At the DFT-r2SCAN level, interstitial H in trigonal ZrMg2 (P-3m1) shows a total magnetic moment of the cell with one extra H atom relative to the pristine cell of 0.00 μ_B.